Relaxed structures from a DFT study of an As vacancy near the interface of pseudomorphic Al0.25Ga0.75As on GaAs(001)

They can include metastable forms and reference structures, such as a clean host or a free molecule. Learned potentials proposed many of the starting structures, and made any amorphous part.

A periodic cell (Al12As95Ga84, charge -1), relaxed in HSE06:
191
Lattice="11.3359 0 0 0 11.3359 0 0 0 34.0223" pbc="T T T"
As 1.385 1.442 0.719
As 7.06 1.434 0.713
As 4.232 4.28 0.715
As 9.902 4.277 0.711
As 1.392 7.103 0.713
As 7.059 7.104 0.717
As 4.234 9.944 0.713
As 9.899 9.946 0.715
Ga 2.809 0.025 2.137
Ga 8.476 0.025 2.147
Ga 5.643 2.855 2.14
Ga 2.81 5.694 2.148
Ga 8.481 5.689 2.142
Ga 5.644 8.527 2.148
Ga 11.315 8.528 2.14
Ga 11.305 2.866 2.155
As 4.218 1.445 3.554
As 9.88 1.448 3.569
As 1.386 4.29 3.569
As 7.057 4.276 3.555
As 4.218 7.119 3.567
As 9.894 7.113 3.554
As 1.389 9.952 3.554
As 7.051 9.952 3.567
Ga 5.624 0.034 4.996
Ga 11.313 0.037 4.985
Ga 2.797 2.857 4.985
Ga 8.45 2.859 5.004
Ga 5.638 5.691 4.979
Ga 11.312 5.72 5.004
Ga 2.8 8.546 4.996
Ga 8.48 8.532 4.979
As 1.393 1.441 6.409
As 7.01 1.456 6.429
As 4.214 4.279 6.391
As 9.896 4.274 6.391
As 7.051 7.12 6.383
As 1.379 7.161 6.43
As 4.195 9.975 6.426
As 9.892 9.957 6.39
Ga 8.469 0.033 7.806
Ga 11.309 2.862 7.831
Ga 2.801 5.701 7.806
Ga 8.473 5.697 7.792
Ga 5.63 8.541 7.805
Ga 2.786 0.048 7.902
Ga 5.553 2.849 7.882
Ga 11.321 8.617 7.881
As 9.898 1.417 9.22
As 1.418 4.272 9.22
As 7.04 4.285 9.195
As 4.216 7.126 9.219
As 9.885 7.13 9.195
As 7.045 9.954 9.219
As 4.092 1.511 9.382
As 1.324 10.078 9.382
Ga 5.649 0.079 10.624
Ga 8.487 2.872 10.575
Ga 5.657 5.705 10.623
Ga 11.298 5.684 10.575
Ga 2.756 8.521 10.624
Ga 8.466 8.514 10.623
Ga 11.272 0.243 10.971
Ga 2.59 2.898 10.973
As 7.131 1.412 12.037
As 10.039 4.131 11.976
As 1.422 7.039 12.038
As 7.143 7.028 12.038
As 4.296 9.875 12.001
As 4.29 4.305 12.052
As 9.866 9.881 12.053
Ga 0.494 2.339 12.491
Ga 5.716 2.852 13.4
Ga 8.609 5.562 13.431
Ga 11.318 8.454 13.4
Ga 8.553 0.004 13.508
Ga 2.831 5.617 13.508
Ga 5.727 8.443 13.466
Ga 3.098 11.073 13.703
As 10.126 1.486 14.653
As 1.349 4.044 14.654
As 4.301 1.454 14.88
As 7.139 4.212 14.863
As 9.958 7.031 14.862
As 4.271 7.065 14.873
As 1.382 9.868 14.88
As 7.106 9.899 14.873
Ga 11.302 0.047 16.226
Ga 8.639 2.762 16.168
Ga 2.787 2.869 16.228
Ga 0.072 5.532 16.166
Ga 5.706 5.638 16.264
Ga 2.862 8.462 16.298
Ga 8.532 8.464 16.266
Ga 5.708 11.309 16.295
As 1.437 1.395 17.674
As 7.159 1.409 17.651
As 4.272 4.22 17.667
As 9.957 4.216 17.662
As 1.423 7.009 17.651
As 7.109 7.059 17.692
As 4.265 9.909 17.703
As 9.953 9.901 17.667
Ga 0.024 2.81 19.09
Ga 5.709 2.809 19.069
Ga 2.863 5.641 19.088
Ga 8.537 5.633 19.082
Ga 0.025 8.461 19.068
Ga 5.69 8.48 19.104
Ga 2.842 11.328 19.105
Ga 8.53 11.307 19.088
As 4.28 1.405 20.515
As 9.938 1.397 20.522
As 1.438 4.232 20.521
As 7.107 4.231 20.515
As 4.266 7.066 20.525
As 9.94 7.064 20.515
As 1.429 9.89 20.514
As 7.105 9.904 20.524
Ga 2.858 2.82 21.937
Ga 8.518 2.815 21.938
Al 5.688 5.649 21.929
Al 0.019 5.651 21.93
Ga 2.847 8.486 21.941
Ga 8.521 8.482 21.937
Al 0.015 11.313 21.929
Al 5.684 11.322 21.933
As 1.426 1.399 23.353
As 7.091 1.403 23.362
As 4.269 4.247 23.362
As 9.935 4.244 23.357
As 1.422 7.07 23.362
As 7.092 7.069 23.358
As 4.265 9.914 23.359
As 9.933 9.911 23.361
Ga 0.011 2.823 24.776
Ga 5.677 2.826 24.783
Ga 2.844 5.66 24.782
Ga 8.512 5.658 24.78
Ga 0.008 8.493 24.783
Ga 5.677 8.493 24.779
Ga 2.842 11.328 24.78
Ga 8.51 11.327 24.782
As 4.253 1.415 26.208
As 9.923 1.415 26.207
As 1.42 4.247 26.206
As 7.089 4.249 26.209
As 4.254 7.084 26.209
As 9.921 7.082 26.209
As 1.42 9.917 26.208
As 7.087 9.916 26.208
Al 0.001 0 27.622
Al 5.668 -0.001 27.622
Ga 2.834 2.833 27.632
Ga 8.504 2.833 27.632
Al 0.001 5.667 27.622
Al 5.669 5.668 27.622
Ga 2.835 8.502 27.633
Ga 8.502 8.501 27.632
As 1.407 1.418 29.048
As 7.074 1.419 29.048
As 4.25 4.261 29.047
As 9.918 4.262 29.048
As 1.407 7.087 29.048
As 7.075 7.086 29.048
As 4.25 9.93 29.049
As 9.918 9.93 29.047
Ga 2.826 0.009 30.475
Ga 8.494 0.007 30.472
Ga 5.659 2.842 30.474
Ga 11.328 2.842 30.473
Ga 2.827 5.676 30.472
Ga 8.495 5.676 30.474
Ga 5.66 8.51 30.473
Ga 11.328 8.511 30.474
As 4.236 1.432 31.899
As 9.905 1.431 31.895
As 1.404 4.266 31.895
As 7.071 4.265 31.897
As 4.238 7.099 31.895
As 9.905 7.1 31.897
As 1.402 9.934 31.899
As 7.072 9.932 31.895
Al 5.653 0.015 33.313
Al 11.319 0.019 33.317
Ga 8.486 2.849 33.324
Ga 2.815 2.852 33.327
Al 5.653 5.685 33.316
Al 11.321 5.684 33.313
Ga 2.819 8.517 33.324
Ga 8.486 8.518 33.326

A periodic cell (Al12As95Ga84, net moment 1 μB), relaxed in HSE06:
191
Lattice="11.3359 0 0 0 11.3359 0 0 0 34.0223" pbc="T T T"
As 1.439 1.404 0.718
As 7.101 1.405 0.708
As 4.275 4.245 0.711
As 9.942 4.248 0.709
As 1.432 7.073 0.707
As 7.102 7.073 0.714
As 4.276 9.914 0.708
As 9.944 9.913 0.71
Ga 0.023 2.829 2.133
Ga 5.692 2.825 2.135
Ga 2.855 5.66 2.13
Ga 8.527 5.66 2.138
Ga 0.024 8.493 2.135
Ga 5.691 8.497 2.135
Ga 2.868 11.325 2.142
Ga 8.527 11.33 2.131
As 4.274 7.075 3.549
As 4.295 1.401 3.566
As 9.945 1.408 3.551
As 1.444 4.243 3.554
As 7.115 4.236 3.556
As 9.951 7.072 3.561
As 1.445 9.906 3.554
As 7.116 9.911 3.553
Ga 2.86 2.816 4.968
Ga 8.534 2.82 4.982
Ga 0.034 5.656 4.988
Ga 5.693 5.656 4.965
Ga 2.861 8.486 4.978
Ga 8.536 8.498 4.973
Ga 0.035 11.332 4.97
Ga 5.728 11.33 4.998
As 1.443 1.41 6.394
As 7.163 1.398 6.44
As 4.281 4.23 6.38
As 9.961 4.223 6.405
As 1.45 7.071 6.415
As 7.118 7.07 6.378
As 4.282 9.912 6.384
As 9.958 9.918 6.392
Ga 5.694 2.821 7.806
Ga 2.863 5.619 7.821
Ga 8.534 5.651 7.794
Ga 0.029 8.512 7.819
Ga 5.705 8.494 7.787
Ga 2.864 11.325 7.805
Ga 8.626 0.003 7.888
Ga 0.032 2.808 7.85
As 4.258 1.416 9.224
As 7.13 4.224 9.214
As 4.297 7.052 9.19
As 9.944 7.076 9.211
As 1.453 9.93 9.243
As 7.124 9.913 9.206
As 1.466 4.189 9.276
As 10.11 1.356 9.384
Ga 8.531 2.77 10.614
Ga 0.055 5.678 10.609
Ga 5.704 5.651 10.614
Ga 2.882 8.477 10.579
Ga 8.532 8.505 10.621
Ga 5.676 11.316 10.596
Ga 2.816 2.71 10.778
Ga 0.329 0.013 10.965
As 7.06 1.42 12.032
As 4.263 4.263 12.027
As 9.893 4.287 11.994
As 1.417 7.12 12.031
As 7.064 7.124 12.024
As 9.938 9.921 12.043
As 4.187 9.972 11.998
Ga 2.426 0.172 12.946
Ga 2.844 5.699 13.403
Ga 5.611 8.551 13.434
Ga 8.472 11.319 13.408
Ga 5.613 2.821 13.457
Ga 8.447 5.694 13.459
Ga 11.304 8.504 13.479
Ga 11.109 3.062 13.662
As 4.049 1.363 14.663
As 7.049 9.937 14.85
As 1.415 10.003 14.755
As 9.876 1.386 14.874
As 7.047 4.245 14.856
As 1.443 4.294 14.874
As 4.229 7.107 14.854
As 9.882 7.083 14.873
Ga 5.537 0.022 16.162
Ga 2.832 2.791 16.239
Ga 2.802 8.565 16.214
Ga 8.454 2.85 16.291
Ga 5.641 5.679 16.269
Ga 11.297 5.691 16.296
Ga 8.462 8.516 16.276
Ga 0.011 11.318 16.262
As 6.996 1.407 17.633
As 1.391 1.425 17.685
As 4.218 4.248 17.664
As 9.895 4.252 17.698
As 1.399 7.127 17.662
As 7.055 7.091 17.691
As 4.216 9.94 17.67
As 9.892 9.933 17.677
Ga 2.808 0.01 19.103
Ga 8.447 0.011 19.07
Ga 5.637 2.843 19.092
Ga 11.314 2.834 19.112
Ga 2.805 5.681 19.079
Ga 8.475 5.678 19.111
Ga 5.636 8.518 19.093
Ga 11.308 8.516 19.101
As 4.229 1.425 20.523
As 9.876 1.417 20.509
As 1.398 4.263 20.517
As 7.059 4.251 20.52
As 4.224 7.091 20.512
As 9.899 7.093 20.525
As 1.395 9.926 20.525
As 7.059 9.927 20.517
Al 5.648 0.008 21.936
Al 11.305 0.007 21.929
Ga 2.816 2.846 21.945
Ga 8.48 2.838 21.946
Al 5.645 5.676 21.93
Al 11.318 5.675 21.938
Ga 2.813 8.506 21.945
Ga 8.481 8.512 21.945
As 1.391 1.417 23.351
As 7.065 1.415 23.362
As 4.241 4.261 23.36
As 9.908 4.258 23.357
As 1.398 7.083 23.362
As 7.064 7.084 23.356
As 4.24 9.925 23.358
As 9.907 9.927 23.361
Ga 2.818 0.005 24.777
Ga 8.49 0.004 24.786
Ga 5.656 2.839 24.784
Ga 11.324 2.838 24.782
Ga 2.823 5.672 24.786
Ga 8.489 5.672 24.781
Ga 5.656 8.506 24.783
Ga 11.324 8.506 24.784
As 4.242 1.417 26.203
As 9.912 1.418 26.207
As 1.41 4.25 26.206
As 7.079 4.252 26.206
As 4.245 7.086 26.207
As 9.911 7.085 26.206
As 1.411 9.92 26.205
As 7.078 9.918 26.207
Al 5.664 0.002 27.62
Al 11.333 0.002 27.621
Ga 2.831 2.835 27.632
Ga 8.499 2.836 27.633
Al 5.665 5.67 27.621
Al 11.333 5.669 27.621
Ga 2.831 8.504 27.632
Ga 8.499 8.503 27.632
As 1.415 1.41 29.046
As 7.083 1.409 29.046
As 4.258 4.253 29.045
As 9.926 4.253 29.046
As 1.415 7.078 29.046
As 7.082 7.077 29.046
As 4.258 9.921 29.045
As 9.926 9.921 29.045
Ga 0.006 2.832 30.471
Ga 5.674 2.833 30.47
Ga 2.84 5.666 30.47
Ga 8.508 5.666 30.47
Ga 0.006 8.501 30.47
Ga 5.674 8.5 30.47
Ga 2.84 11.334 30.47
Ga 8.509 11.334 30.471
As 4.262 1.412 31.892
As 9.932 1.411 31.895
As 1.429 4.245 31.893
As 7.096 4.246 31.893
As 4.263 7.079 31.893
As 9.929 7.08 31.892
As 1.429 9.914 31.893
As 7.097 9.913 31.893
Ga 2.849 2.828 33.319
Ga 8.517 2.83 33.317
Al 0.014 5.664 33.307
Al 5.684 5.664 33.311
Ga 2.849 8.497 33.317
Ga 8.517 8.497 33.318
Al 0.019 11.332 33.313
Al 5.683 11.332 33.307

A periodic cell (Al12As95Ga84, charge -2, net moment 1 μB), relaxed in HSE06:
191
Lattice="11.3359 0 0 0 11.3359 0 0 0 34.0223" pbc="T T T"
As 1.43 1.408 0.72
As 7.093 1.409 0.714
As 4.268 4.251 0.715
As 9.935 4.253 0.715
As 1.424 7.077 0.713
As 7.093 7.076 0.717
As 4.269 9.92 0.714
As 9.937 9.918 0.714
Ga 2.845 5.664 2.149
Ga 8.52 11.334 2.148
Ga 2.861 -0.001 2.158
Ga 0.011 2.828 2.15
Ga 5.681 2.828 2.152
Ga 8.516 5.664 2.155
Ga 0.015 8.498 2.151
Ga 5.682 8.499 2.151
As 4.288 1.405 3.579
As 9.929 1.416 3.567
As 1.437 4.237 3.559
As 7.1 4.242 3.565
As 4.263 7.081 3.561
As 9.94 7.075 3.567
As 1.431 9.922 3.558
As 7.107 9.915 3.56
Ga 0.024 0.009 4.999
Ga 2.851 2.818 5
Ga 8.505 2.822 5.016
Ga 0.02 5.647 4.999
Ga 5.676 5.655 4.992
Ga 2.848 8.506 4.992
Ga 8.525 8.503 4.995
Ga 5.726 11.334 5.027
As 1.436 1.413 6.419
As 4.275 4.227 6.405
As 9.94 4.225 6.415
As 1.439 7.073 6.391
As 7.103 7.076 6.389
As 4.272 9.926 6.399
As 9.941 9.927 6.404
As 7.136 1.405 6.477
Ga 2.847 5.64 7.827
Ga 8.509 5.649 7.823
Ga 0.016 8.494 7.812
Ga 5.694 8.505 7.815
Ga 2.877 0.01 7.861
Ga 8.623 0.019 7.932
Ga 0.022 2.825 7.884
Ga 5.634 2.79 7.893
As 7.123 4.209 9.239
As 4.301 7.045 9.202
As 9.904 7.103 9.211
As 1.454 9.881 9.207
As 7.088 9.943 9.231
As 4.131 1.489 9.348
As 1.437 4.256 9.256
As 10.13 1.348 9.417
Ga 5.626 0.03 10.62
Ga 11.322 5.679 10.612
Ga 2.879 8.466 10.597
Ga 8.497 8.519 10.646
Ga 8.58 2.806 10.661
Ga 5.681 5.623 10.651
Ga 2.44 2.713 11.001
Ga 0.424 11.299 10.984
As 7.079 1.423 12.04
As 4.201 4.238 12.008
As 1.415 7.094 12.034
As 7.076 7.089 12.039
As 9.94 9.921 12.03
As 4.166 9.98 12.023
As 10.007 4.211 12.066
Ga 2.251 0.058 12.985
Ga 0.455 2.732 13.171
Ga 8.552 0.035 13.44
Ga 5.582 2.814 13.43
Ga 8.503 5.623 13.435
Ga 2.86 5.69 13.446
Ga 5.636 8.561 13.427
Ga 11.287 8.474 13.461
As 4.018 1.343 14.645
As 10.045 1.505 14.728
As 7.051 4.221 14.837
As 1.371 9.928 14.826
As 7.074 9.966 14.833
As 1.42 4.297 14.858
As 4.259 7.123 14.858
As 9.869 7.065 14.872
Ga 5.543 0.043 16.133
Ga 11.293 0.022 16.211
Ga 2.834 2.832 16.194
Ga 8.537 2.812 16.186
Ga 5.663 5.669 16.247
Ga 2.815 8.536 16.237
Ga 11.316 5.673 16.262
Ga 8.464 8.525 16.254
As 7.036 1.42 17.595
As 1.4 1.426 17.652
As 4.236 4.247 17.661
As 9.9 4.244 17.673
As 1.397 7.109 17.674
As 7.066 7.091 17.683
As 4.232 9.948 17.663
As 9.895 9.941 17.669
Ga 8.445 0.014 19.044
Ga 2.811 0.023 19.073
Ga 5.669 2.842 19.056
Ga 11.325 2.83 19.074
Ga 2.816 5.672 19.067
Ga 8.492 5.67 19.082
Ga 5.644 8.519 19.075
Ga 11.318 8.527 19.081
As 4.246 1.43 20.506
As 9.885 1.417 20.497
As 1.402 4.255 20.512
As 7.071 4.256 20.514
As 4.232 7.091 20.509
As 9.909 7.095 20.515
As 1.402 9.938 20.519
As 7.064 9.929 20.514
Al 5.651 0.011 21.921
Al 11.311 0.013 21.916
Ga 2.826 2.842 21.923
Ga 8.491 2.84 21.925
Al 5.654 5.677 21.917
Al 11.326 5.675 21.921
Ga 2.818 8.511 21.925
Ga 8.488 8.511 21.924
As 1.399 1.42 23.349
As 7.071 1.419 23.355
As 4.246 4.262 23.354
As 9.914 4.26 23.353
As 1.403 7.087 23.355
As 7.07 7.087 23.352
As 4.244 9.929 23.354
As 9.911 9.929 23.355
Ga 2.821 0.006 24.769
Ga 8.493 0.006 24.773
Ga 5.66 2.841 24.772
Ga 11.33 2.841 24.772
Ga 2.827 5.675 24.773
Ga 8.494 5.674 24.77
Ga 5.66 8.508 24.772
Ga 11.327 8.508 24.772
As 4.245 1.42 26.202
As 9.915 1.421 26.203
As 1.413 4.255 26.204
As 7.081 4.255 26.204
As 4.247 7.089 26.204
As 9.914 7.088 26.203
As 1.411 9.923 26.204
As 7.08 9.922 26.204
Al 5.665 0.005 27.617
Al 11.333 0.004 27.618
Ga 2.832 2.838 27.627
Ga 8.5 2.838 27.627
Al 5.666 5.672 27.618
Al 11.334 5.672 27.618
Ga 2.831 8.506 27.627
Ga 8.499 8.506 27.627
As 1.414 1.414 29.045
As 7.082 1.413 29.045
As 4.257 4.257 29.045
As 9.925 4.257 29.045
As 1.413 7.082 29.045
As 7.081 7.081 29.045
As 4.257 9.925 29.045
As 9.925 9.925 29.045
Ga 2.838 0.002 30.472
Ga 8.506 0.002 30.474
Ga 0.003 2.835 30.473
Ga 5.671 2.836 30.472
Ga 2.837 5.67 30.473
Ga 8.505 5.669 30.472
Ga 0.003 8.504 30.473
Ga 5.671 8.504 30.472
As 4.257 1.416 31.895
As 9.928 1.415 31.898
As 1.424 4.25 31.895
As 7.092 4.25 31.895
As 4.258 7.083 31.896
As 9.925 7.084 31.895
As 1.425 9.917 31.895
As 7.092 9.917 31.895
Al 5.678 -0.001 33.316
Ga 2.842 2.833 33.328
Ga 8.511 2.834 33.328
Al 0.008 5.668 33.316
Al 5.677 5.667 33.318
Ga 2.843 8.501 33.328
Ga 8.51 8.501 33.328
Al 0.014 11.335 33.32

A periodic cell (Al24As191Ga168, charge +3), relaxed in HSE06:
383
Lattice="11.3359 11.3359 0 -11.3359 11.3359 0 0 0 34.0223" pbc="T T T"
As 1.416 1.417 0.683
As -1.418 4.254 0.685
As 4.251 4.252 0.684
As -4.252 7.085 0.685
As 1.414 7.086 0.684
As 7.083 7.085 0.684
As -7.083 9.919 0.685
As -1.417 9.92 0.686
As 4.25 9.921 0.685
As 9.919 9.92 0.684
As -4.251 12.751 0.684
As 1.416 12.753 0.685
As 7.082 12.754 0.684
As -1.416 15.587 0.685
As 4.252 15.589 0.686
As 1.417 18.419 0.684
Ga -0.001 2.835 2.09
Ga -2.835 5.669 2.096
Ga 2.835 5.672 2.091
Ga -5.668 8.502 2.096
Ga -0.001 8.503 2.097
Ga 5.667 8.503 2.093
Ga -8.502 11.336 2.09
Ga -2.834 11.336 2.097
Ga 2.833 11.337 2.096
Ga 8.498 11.335 2.091
Ga -5.665 14.172 2.091
Ga 0 14.17 2.096
Ga 5.667 14.171 2.097
Ga -2.834 17.004 2.093
Ga 2.834 17.004 2.097
Ga -0.002 19.835 2.091
As -1.421 1.419 3.513
As -4.254 4.255 3.521
As 1.414 4.256 3.513
As -7.082 7.084 3.521
As -1.42 7.086 3.521
As 4.25 7.086 3.517
As -4.251 9.917 3.521
As 1.413 9.922 3.519
As 7.082 9.921 3.517
As -7.081 12.751 3.513
As -1.415 12.751 3.519
As 4.249 12.755 3.519
As -4.251 15.587 3.517
As 1.418 15.586 3.519
As -1.416 18.419 3.517
As 1.418 21.252 3.513
Ga -2.837 2.834 4.921
Ga 2.845 2.846 4.904
Ga -5.669 5.668 4.934
Ga 0 5.67 4.922
Ga 5.673 5.674 4.919
Ga -8.503 8.501 4.921
Ga -2.834 8.503 4.933
Ga 2.837 8.51 4.921
Ga 8.496 8.497 4.917
Ga -5.667 11.337 4.922
Ga 0 11.337 4.931
Ga 5.66 11.332 4.922
Ga 11.324 11.325 4.905
Ga -2.827 14.175 4.921
Ga 2.833 14.17 4.93
Ga -0.005 16.997 4.922
As 1.417 1.418 6.316
As 4.252 4.253 6.346
As 1.407 7.099 6.343
As 9.916 9.917 6.346
As -4.238 12.744 6.343
As 7.071 12.763 6.343
As 1.426 18.408 6.343
As -1.424 4.257 6.351
As -4.251 7.086 6.359
As 7.085 7.086 6.351
As -7.08 9.913 6.351
As -1.418 9.919 6.356
As 4.247 9.922 6.353
As 1.417 12.754 6.351
As -1.415 15.584 6.353
As 4.25 15.587 6.356
Ga 0.01 2.824 7.711
Ga 2.851 5.706 7.73
Ga -8.513 11.347 7.711
Ga 8.464 11.319 7.73
Ga -5.631 14.188 7.73
Ga -0.018 19.801 7.73
Ga -2.836 5.67 7.772
Ga -5.667 8.501 7.772
Ga 0.002 8.513 7.77
Ga 5.666 8.504 7.752
Ga -2.824 11.339 7.77
Ga 2.83 11.34 7.763
Ga 0.003 14.167 7.763
Ga 5.657 14.168 7.77
Ga -2.833 17.003 7.752
Ga 2.831 16.994 7.77
As -1.45 1.46 9.163
As 1.374 4.284 9.163
As -1.42 7.091 9.191
As 4.25 7.094 9.192
As -9.877 9.887 9.163
As -4.246 9.916 9.191
As 1.415 9.927 9.191
As 7.076 9.919 9.192
As -7.053 12.711 9.163
As -1.409 12.752 9.191
As 4.243 12.755 9.191
As -4.243 15.587 9.192
As 1.418 15.579 9.191
As 7.079 15.59 9.191
As -1.417 18.412 9.192
As 4.253 18.416 9.191
Ga 3.145 3.146 10.298
Ga 11.024 11.025 10.299
Ga 0.011 5.726 10.627
Ga 5.698 5.699 10.588
Ga -2.825 8.512 10.617
Ga 2.84 8.525 10.599
Ga 8.471 8.472 10.587
Ga -5.611 11.348 10.627
Ga 0.005 11.342 10.613
Ga 5.644 11.33 10.599
Ga -2.811 14.176 10.599
Ga 2.828 14.165 10.613
Ga 8.444 14.159 10.627
Ga -0.007 16.981 10.599
Ga 5.658 16.995 10.617
Ga 2.822 19.781 10.627
As -1.448 4.282 11.996
As -4.251 7.085 12.02
As 1.417 7.124 12.036
As -7.056 9.889 11.996
As -1.413 9.924 12.034
As 4.246 9.924 12.037
As -4.213 12.753 12.036
As 1.416 12.753 12.036
As 7.046 12.753 12.036
As -1.413 15.582 12.037
As 4.246 15.582 12.034
As 1.417 18.382 12.036
As 4.28 4.281 12.075
As 7.084 7.085 12.052
As 9.889 9.889 12.075
Ga 2.822 5.726 13.445
Ga 8.444 11.348 13.445
Ga -5.611 14.159 13.444
Ga 0.011 19.78 13.444
Ga -2.865 5.699 13.484
Ga -5.638 8.472 13.484
Ga -0.007 8.525 13.472
Ga 5.658 8.512 13.454
Ga -2.811 11.33 13.472
Ga 2.828 11.342 13.458
Ga 0.005 14.165 13.458
Ga 5.644 14.177 13.472
Ga -2.825 16.995 13.454
Ga 2.84 16.981 13.472
Ga -0.312 3.147 13.773
Ga -8.191 11.025 13.774
As 1.459 4.284 14.909
As -1.417 7.094 14.88
As 4.253 7.091 14.881
As -4.242 9.919 14.88
As 1.418 9.927 14.881
As 7.079 9.916 14.881
As 9.886 12.711 14.909
As -7.053 12.796 14.909
As -1.41 12.755 14.88
As 4.242 12.752 14.881
As -4.246 15.59 14.881
As 1.415 15.579 14.88
As 7.076 15.587 14.88
As -1.421 18.416 14.881
As 4.25 18.413 14.88
As 1.374 21.222 14.909
Ga -0.018 5.706 16.34
Ga 5.67 5.67 16.299
Ga -2.833 8.504 16.319
Ga 2.831 8.513 16.302
Ga 8.5 8.5 16.3
Ga -5.631 11.319 16.341
Ga 0.003 11.34 16.308
Ga 5.657 11.339 16.301
Ga -2.824 14.168 16.302
Ga 2.83 14.167 16.309
Ga 8.464 14.188 16.342
Ga 0.002 16.994 16.301
Ga 5.666 17.003 16.318
Ga 2.851 19.801 16.342
Ga 0.01 0.011 16.359
Ga 2.823 2.824 16.36
As -1.419 4.254 17.724
As 4.257 4.258 17.72
As -4.252 7.085 17.72
As 1.426 7.098 17.727
As 7.084 7.085 17.712
As -7.083 9.918 17.724
As -1.414 9.923 17.718
As 4.251 9.92 17.715
As 9.913 9.914 17.72
As 7.071 12.743 17.727
As -4.238 12.762 17.727
As 1.416 12.753 17.719
As -1.417 15.588 17.715
As 4.248 15.585 17.718
As 1.406 18.407 17.727
As 1.416 1.417 17.755
Ga 2.834 5.67 19.149
Ga -0.004 8.51 19.149
Ga 5.667 8.503 19.137
Ga -2.827 11.332 19.15
Ga 2.833 11.337 19.14
Ga 8.5 11.337 19.149
Ga -5.666 14.17 19.149
Ga 0 14.169 19.14
Ga 5.66 14.174 19.15
Ga -2.834 17.004 19.137
Ga 2.838 16.997 19.15
Ga 0 19.836 19.149
Ga -0.012 2.846 19.166
Ga -2.84 5.674 19.153
Ga -5.662 8.496 19.153
Ga -8.491 11.325 19.167
As -4.253 4.251 20.556
As 1.418 4.256 20.56
As -7.085 7.083 20.556
As -1.416 7.086 20.556
As 4.254 7.086 20.552
As -4.251 9.921 20.556
As 1.418 9.922 20.554
As 7.083 9.917 20.552
As -7.081 12.755 20.56
As -1.415 12.755 20.554
As 4.249 12.75 20.554
As 9.915 12.751 20.56
As -4.251 15.591 20.552
As 1.414 15.586 20.554
As -1.42 18.419 20.552
As 1.414 21.252 20.56
Al 0 0 21.978
Ga 2.834 2.834 21.985
Al -5.669 5.668 21.976
Al -0.002 5.672 21.978
Al 5.668 5.669 21.972
Ga -2.834 8.502 21.981
Ga 2.834 8.503 21.977
Ga 8.501 8.502 21.978
Al -5.665 11.335 21.978
Al 0 11.337 21.973
Al 5.667 11.336 21.972
Ga -2.834 14.171 21.977
Ga 2.833 14.169 21.978
Ga 8.498 14.172 21.984
Al -0.001 17.004 21.972
Ga 2.835 19.834 21.984
As 1.414 1.415 23.385
As -1.415 4.254 23.384
As 4.255 4.255 23.383
As -4.254 7.082 23.384
As 1.415 7.084 23.384
As 7.082 7.082 23.382
As -7.083 9.922 23.384
As -1.414 9.923 23.382
As 4.254 9.921 23.381
As 9.92 9.921 23.383
As 7.08 12.749 23.384
As -4.253 12.752 23.384
As 1.414 12.751 23.383
As -1.415 15.591 23.381
As 4.252 15.589 23.382
As 1.412 18.417 23.384
Ga -0.001 2.835 24.807
Ga -2.835 5.669 24.806
Ga 2.834 5.669 24.806
Ga -5.668 8.502 24.806
Ga 0 8.503 24.805
Ga 5.668 8.502 24.805
Ga -8.502 11.336 24.807
Ga -2.833 11.337 24.805
Ga 2.834 11.336 24.804
Ga 8.501 11.336 24.806
Ga -5.668 14.171 24.806
Ga -0.001 14.171 24.804
Ga 5.666 14.17 24.805
Ga -2.834 17.004 24.805
Ga 2.833 17.003 24.805
Ga -0.001 19.838 24.806
As -1.416 1.415 26.218
As -4.254 4.253 26.218
As 1.415 4.253 26.218
As -7.084 7.083 26.218
As -1.415 7.084 26.218
As 4.253 7.084 26.218
As -9.922 9.921 26.218
As -4.253 9.922 26.218
As 1.415 9.921 26.218
As 7.082 9.921 26.218
As -7.083 12.752 26.218
As -1.415 12.752 26.218
As 4.252 12.751 26.218
As -4.253 15.59 26.218
As 1.414 15.589 26.218
As -1.416 18.419 26.218
Al -0.001 0 27.633
Ga -2.835 2.834 27.634
Ga 2.834 2.834 27.634
Al -5.669 5.668 27.632
Al -0.001 5.669 27.633
Al 5.668 5.669 27.633
Ga -8.502 8.502 27.634
Ga -2.834 8.503 27.633
Ga 2.834 8.503 27.634
Ga 8.501 8.502 27.634
Al -5.668 11.336 27.633
Al 0 11.337 27.632
Al 5.667 11.336 27.633
Ga -2.834 14.17 27.634
Ga 2.833 14.17 27.633
Al -0.001 17.004 27.633
As 1.414 1.415 29.045
As -1.416 4.254 29.045
As 4.253 4.254 29.045
As -4.254 7.083 29.044
As 1.414 7.084 29.045
As 7.082 7.083 29.046
As -7.083 9.921 29.045
As -1.415 9.922 29.044
As 4.252 9.922 29.045
As 9.92 9.921 29.045
As -4.253 12.751 29.045
As 1.414 12.751 29.045
As 7.082 12.751 29.045
As -1.415 15.589 29.045
As 4.252 15.589 29.044
As 1.414 18.419 29.045
Ga -0.001 2.835 30.46
Ga -2.835 5.669 30.46
Ga 2.833 5.669 30.461
Ga -5.668 8.502 30.46
Ga -0.001 8.503 30.461
Ga 5.667 8.503 30.461
Ga -8.502 11.336 30.46
Ga -2.834 11.336 30.461
Ga 2.833 11.337 30.461
Ga 8.501 11.336 30.461
Ga -5.668 14.17 30.461
Ga 0 14.17 30.461
Ga 5.667 14.171 30.461
Ga -2.834 17.004 30.461
Ga 2.834 17.004 30.461
Ga -0.001 19.838 30.461
As -1.415 1.415 31.88
As -4.254 4.254 31.88
As 1.414 4.254 31.88
As -7.082 7.083 31.88
As -1.415 7.083 31.88
As 4.253 7.083 31.88
As -9.922 9.922 31.88
As -4.254 9.922 31.88
As 1.413 9.922 31.88
As 7.081 9.922 31.88
As -7.083 12.75 31.88
As -1.415 12.75 31.88
As 4.253 12.751 31.88
As -4.254 15.59 31.88
As 1.414 15.59 31.88
As -1.415 18.418 31.88
Al -0.001 0 33.289
Ga -2.835 2.835 33.286
Ga 2.834 2.835 33.285
Al -5.669 5.668 33.291
Al -0.001 5.669 33.29
Al 5.668 5.669 33.29
Ga -8.502 8.502 33.286
Ga -2.834 8.502 33.287
Ga 2.833 8.504 33.286
Ga 8.501 8.502 33.286
Al -5.668 11.336 33.29
Al -0.001 11.336 33.292
Al 5.666 11.337 33.291
Ga -2.833 14.17 33.287
Ga 2.834 14.171 33.288
Al 0 17.003 33.291
